Simulation summary

Task: estimate the r²SCAN+rVV10 result for BaAsSe2F (P-1).
Answer: m_h* at 3° from [1−10] 1.8 m₀, m_h* at 5° from [110] 3.7 m₀ and out-of-plane hole effective mass (⊥ ab) 28 m₀

Q: What does r²SCAN+rVV10 give for ordered ScSI0.5Cl0.5 (Pmm2)?
A: The a-axis hole mass m_h,a is 0.22 m₀, the hole effective mass along b is 1.4 m₀ and the m_h* (∥ c) is 11 m₀.